{"compound": "C₁₇H₁₆N₂O", "space_group": "P1, #1", "method": "r2SCAN+rVV10", "energy of formation [eV per atom]": -0.05}
{"compound": "La₄AuIn", "space_group": "P2₁/m, #11", "method": "r2SCAN meta-GGA", "energy of formation [eV per atom]": -0.53}
{"compound": "ErAgGe", "space_group": "P6̄2m, #189", "method": "r2SCAN meta-GGA", "energy of formation [eV per atom]": -0.71}
{"compound": "Sr₈Zn₂In", "space_group": "C2/m, #12", "method": "r2SCAN meta-GGA", "energy of formation [eV per atom]": -0.12}
{"compound": "Y₃AgIn₅", "space_group": "P6̄2m, #189", "method": "r2SCAN meta-GGA", "energy of formation [eV per atom]": -0.57}
{"compound": "NaPbAuS2", "space_group": "P2/c", "method": "r2SCAN+rVV10", "energy of formation [eV per atom]": -0.68}
{"compound": "Cs₂AgPuCl₆", "space_group": "Fm3̄m, #225", "method": "r2SCAN+U", "energy of formation [eV per atom]": -2.07}
{"compound": "Rb₂UBrCl₆", "space_group": "P1, #1", "method": "r2SCAN+U", "energy of formation [eV per atom]": -1.96}
{"compound": "Tb₂Ti₂O₅S₂", "space_group": "I4/mmm, #139", "method": "r2SCAN meta-GGA", "energy of formation [eV per atom]": -3.21}
{"compound": "CuMoO₄", "space_group": "P2₁/c, #14", "lab value": "CuMoO4 (P-1): formation enthalpy = -226.6 kcal/mol", "method": "r2SCAN+U", "energy of formation [eV per atom]": -1.55}
{"compound": "Mn5SnCl12", "space_group": "C2/m", "method": "r2SCAN+U+rVV10", "energy of formation [eV per atom]": -1.53}
{"compound": "La₃Pd₅Al₆", "space_group": "Pmmn, #59", "method": "r2SCAN meta-GGA", "energy of formation [eV per atom]": -0.82}
{"compound": "MgI₂", "space_group": "R3̄m, #166", "lab value": "MgI2 (P-3m1): formation enthalpy = -86 kcal/mol (298 K)", "method": "r2SCAN+rVV10", "energy of formation [eV per atom]": -1.22}
{"compound": "La₂Rh₂Sn", "space_group": "C2/c, #15", "method": "r2SCAN meta-GGA", "energy of formation [eV per atom]": -0.88}
{"compound": "La₂P₄O₁₃", "space_group": "C2/c, #15", "method": "r2SCAN meta-GGA", "energy of formation [eV per atom]": -2.90}
{"compound": "ScHf2CuAu2Zn3", "space_group": "Amm2", "method": "r2SCAN meta-GGA", "energy of formation [eV per atom]": -0.45}
{"compound": "Ba6Ag2Ga", "space_group": "Fmmm", "method": "r2SCAN+rVV10", "energy of formation [eV per atom]": -0.22}
{"compound": "CsRbBr₂", "space_group": "P4/mmm, #123", "method": "r2SCAN+rVV10", "energy of formation [eV per atom]": -2.02}
{"compound": "KTl₂SbBr₆", "space_group": "R3, #146", "method": "r2SCAN+rVV10", "energy of formation [eV per atom]": -1.01}
{"compound": "Na₂LiLaCl₆", "space_group": "R3, #146", "method": "r2SCAN+rVV10", "energy of formation [eV per atom]": -2.36}
{"compound": "LaAlTe₃", "space_group": "Pnma, #62", "method": "r2SCAN+rVV10", "energy of formation [eV per atom]": -1.13}
{"compound": "Ba₂GaTiTe₅", "space_group": "Cmc2₁, #36", "method": "r2SCAN+rVV10", "energy of formation [eV per atom]": -1.27}
{"compound": "Gd₄OsCl₄", "space_group": "C2/c, #15", "method": "r2SCAN+rVV10", "energy of formation [eV per atom]": -1.74}
{"compound": "La₄CoGe₂", "space_group": "P2₁/m, #11", "method": "r2SCAN meta-GGA", "energy of formation [eV per atom]": -0.57}